Computed values

With transition-state theory on HSE06-D3(BJ)//r2SCAN+rVV10, we obtain for the reaction O-Mo(NMe2)3* + H2O → O-Mo(NMe2)2(OH)* + HNMe2 (co-reactant's ligand exchange; following O-H* + Mo(NMe2)4 → O-Mo(NMe2)3* + HNMe2; the grafted Mo is bonded to one O of the surface) on OH-terminated α-cristobalite SiO2(101), 4.9 single SiOH/nm² (1.63 nm² cell) (remark: r2SCAN+rVV10 missed its lab check on barriers; a lower path may exist; the products lie above the transition state) a log10 of the rate constant of crossing the barrier in s⁻¹ (from the adsorbed state, 300 °C) of 9.1 and a log10 of the rate constant of crossing the barrier in s⁻¹ (from the adsorbed state, 400 °C) of 9.5.
With ωB97M-V//ωB97X-D3(BJ) (ωB97X-V for some structures), we obtain for the gas-phase oxidative addition Ru(cymene) + H2O → RuH(cymene)(OH) (cymene: p-cymene) (remark: this method missed its lab check on activation energies) an activation enthalpy at 298 K (from separated reactants, singlet path) of 27.7 kJ/mol.
Calculations on an O atom (bonded to 2 In and 1 Ga; 3.86 Å from the defect) at interstitial H (charge -1; as H on metal; nearest metals Zn at 1.6 Å, In at 2.0 Å, Zn at 3.2 Å, Zn at 3.3 Å and In at 3.7 Å) in amorphous InGaZnO4 of low density (5.53 g/cm³) with LAK on r2SCAN geometries (remark: such values missed their lab check; a learned potential made the glass; usually not the lowest form at this charge) yield a quadrupole coupling C_Q of ¹⁷O of 2.96 MHz.
With r2SCAN+rVV10//rev-vdW-DF2, we obtain for dissociation of adsorbed cyclo[CCCHCHCHCH] into cyclo[CCCCHCHCH]* and H* on Mo(321) (remark: the same calculation in rev-vdW-DF2 missed its lab check) an activation barrier from the adsorbed reactant of 0.88 eV.
Calculations on gaseous AlBr3(SMe2) (name: tribromo(dimethyl sulfide)aluminium) with ωB97X-D3(BJ) yield a Hirshfeld charge on the Al atom of 0.29 e, a Hirshfeld charge on each Br atom of -0.21 e and a Hirshfeld charge on the dimethyl sulfide ligand of 0.35 e.
With rev-vdW-DF2, we obtain for the reaction Ti(CH3CH(CH3)O)2(NH2)* → Ti(CH3CH(CH3)O)2(NH)* + H* on N/Ti-terminated TiN(100) (remark: this method puts whole depositions too far uphill) a reaction energy (each species adsorbed separately) of 0.50 eV.
With HSE06 hybrid DFT, we obtain for Fe replacing Hf in monoclinic HfO2 in P21/c (charge -2, spin 2, about C1 symmetry, nucleus: O with 3 Hf at 2.09 to 2.15 Å, 2.45 Å from the atom with the most spin) an isotropic ¹⁷O hyperfine coupling a of -4.94 MHz, an axial ¹⁷O hyperfine coupling b (A∥ = a + 2b) of -1.36 MHz, a quadrupole coupling eQVzz/h of ¹⁷O of 1.52 MHz, a field-gradient asymmetry η of 0.52, a net spin on the atom (in its Voronoi cell) of 0.023 electrons and a net s spin on the atom (in its PAW sphere) of 0.002 electrons.
With r2SCAN on r2SCAN+rVV10 geometries, we obtain for a surface O atom (bonded to 3 Al; accepting an H bond from O; 2.9 Å below the adsorbate-free surface's top heavy atom) beside reacted CF3COOH (split into C2F3O2 (on Al) and H (on O)) on a-Al2O3 (7.2 OH/nm²) (coverage 0.90 per nm²) (remark: one small patch, and a learned potential made the glass; the surface is metastable, as it has a lower form; other products may be lower) a Bader charge of O (ground state) of -1.63 e and a Bader charge of O (with the core hole, counting its charge) of -0.94 e.
With HSE06-D3(BJ)//r2SCAN+rVV10, we obtain for the reaction Si-H* + Hf(NEtMe)4 → Si-Hf(NEtMe)3* + HNEtMe (ligand exchange on a hydrogen-ended surface) on Si(111), with one H on each top Si atom (1.15 nm² cell) (remark: not checked against measurements) an overall barrier (largest rise from any state to a later one, desorption included) of 0.62 eV.
With r2SCAN meta-GGA, we obtain for an O atom (bonded to 2 Ga and 1 Zn; 2.59 Å from the defect) at interstitial H (charge -1; as H on metal; nearest metals Zn at 1.7 Å, Zn at 1.8 Å, Ga at 2.5 Å, Zn at 3.1 Å and Ga at 3.3 Å) in a-Ga-Zn-O (cation ratio Ga:Zn = 1:1) (remark: not checked against measurements; a learned potential made the glass; usually not the lowest form at this charge; without the cell's charged background, about 0.2 eV higher per unit of positive charge; with the core hole its sign may differ) an initial-state O 1s binding-energy shift (relative to its element's mean in the defect-free film) of -0.17 eV and an initial-state O 1s binding-energy shift (relative to the same atom without the defect) of -0.39 eV.
With DD-r2SCAN, we obtain for the Ti-Li pair (Ti_Al–Li_Al) in AlN (in its lowest form at each charge) (remark: its two charges lie on unlike sites or axes; not checked against measurements) a transition level above valence band (0/-1) of 1.86 eV, a pressure coefficient of the transition level's height above the valence band (0/-1) of -5 meV/GPa and a pressure coefficient of the transition level's depth below the conduction band (0/-1) of 49 meV/GPa.
Calculations on randomly placed interstitial O atoms in PtSi in Pnma (6.0 per 100 lattice sites) with DFT (PBEsol) (remark: the perfect host distorts too; many defects may have changed form on relaxing) yield a typical distance from O to the nearest O of 4.25 Å, a typical distance from O to the nearest Pt of 2.15 Å, a typical distance from O to the nearest Si of 1.68 Å, a typical distance from Pt to the nearest Pt of 2.83 Å, a typical distance from Pt to the nearest Si of 2.39 Å and a typical distance from Si to the nearest Si of 2.83 Å.
With r2SCAN + a Boltzmann size-effect model, we obtain for orthorhombic Cu3Ge ((100) top surface, current along [001], single crystal with fully diffuse surfaces, with the a axis shorter than b) (remark: not checked against measurements; its bulk resistivity comes from a calculation that missed its lab check) a square-wire resistivity at 295 K (5 nm wide) of 33.5 μΩ cm, a square-wire resistivity at 295 K (10 nm wide) of 21.2 μΩ cm and a square-wire resistivity at 295 K (20 nm wide) of 15.0 μΩ cm.
Calculations on bis(cyclopentadienyl)dihydridomolybdenum adsorbed on beta-Si3N4 (0001) with 6.0 OH and 6.0 NH groups per nm² (1.50 nm² cell) with transition-state theory on HSE06-D3(BJ)//r2SCAN+rVV10 (remark: not checked against measurements; the slab has a lower form) yield a Arrhenius activation energy of molecular desorption (250 °C) of 0.80 eV, a log10 of the rate constant of molecular desorption in s⁻¹ (150 °C) of 7.7, a log10 of the rate constant of molecular desorption in s⁻¹ (250 °C) of 9.5, a log10 of the rate constant of molecular desorption in s⁻¹ (350 °C) of 10.7 and a log10 of the rate constant of molecular desorption in s⁻¹ (450 °C) of 11.6.
Calculations on an ordered monolayer of the phosphonic acid C2H7O3P (R-PO(OH)2 → RPO3H* + ½ H2, R = ethyl) on bare Ru(0001) substrate with optB88-vdW on rev-vdW-DF2 geometries (remark: this kind of calculation missed its lab check) yield a packing density with the lowest energy per molecule (out of 3.17, 3.97 and 4.54) of 4.54 molecules/nm².
Calculations on gaseous Fe(CO)3(NCMe) (name: (acetonitrile)tricarbonyliron) with r2SCAN-D4//ωB97X-D3(BJ) (remark: not checked against measurements) yield a vertical ionization energy of 7.33 eV, a vertical electron affinity of 0.75 eV, an adiabatic electron affinity of 1.33 eV and an anion vertical detachment energy of 1.55 eV.